Calculated properties

LAK ΔSCF on r²SCAN geometries run on reduced-density amorphous InGaZnO4 (ρ = 5.24 g cm⁻³), In atom (with a share of the trapped electrons; neighbours O at 2.15, 2.16, 2.21, 2.34 and 2.50 Å; nearest metal In at 3.04 Å; 3.4 Å from the defect) at an O vacancy holding one H (charge -1; as H on metal; the missing O was bonded to 1 In, 1 Ga and 1 Zn; nearest metals Ga at 1.8 Å, Zn at 2.1 Å, In at 2.3 Å, Zn at 2.9 Å and Zn at 3.2 Å) (remark: not checked against measurements; a learned potential made the glass; it may ionize in a larger cell; metals trap two of the electrons, and in HSE06 such forms are almost never as stable as charge +1; without the cell's charged background, about 0.2 eV higher per unit of positive charge) finished: indium 3d core-level binding energy minus its mean value in the film without defects = -0.53 eV